Formula	Method	Remark	log10 of the forward rate constant in s⁻¹ at 200 °C	log10 of the forward rate constant in s⁻¹ at 300 °C	log10 of the forward rate constant in s⁻¹ at 400 °C	Base-10 logarithm of the per-site reverse rate constant in s⁻¹ at 300 °C and unit coverages
the reaction SiH2OH* → SiHOH* + H* on Ru(10-11)	harmonic transition-state theory on r2SCAN+rVV10//rev-vdW-DF2	the same calculation in rev-vdW-DF2 missed its lab check on barriers; the barrier may be far too high, as the path may not begin at the reactant's lowest pose	6.9	7.9	8.5	4.7